DFT results

With rVV10, we obtain for Y substituting for Hf in HfZrO4 (space group P-4m2) (25% Y) a total spin magnetic moment of the cell of 0.990 μB and a highest spin magnetic moment among all atomic sites of 0.074 μB. Calculations on a neutral Al interstitial in Zr4Al2CN (space group P-3m1) (32-atom cell) with DFT (PBE) yield an average DOS within approximately ±0.4 eV of the Fermi level of 0.369 states/eV per atom. With PET-MAD-S 1.6+D3(BJ) (machine-learned potential), we obtain for luzonite-type In0.25Ga0.75P a mixing enthalpy with respect to F-43m InP and F-43m GaP of 23.05 meV/atom. Calculations on a neutral Li vacancy (site 1 of 2) in monoclinic Li3Al2GaO6 (space group C2/m, No. 12) (periodic cell with 48 atoms) with DFT (r2SCAN) yield a mean outward NN displacement Δr around the defect of 0.055 Å and a largest displacement magnitude among host-lattice atoms of 0.111 Å.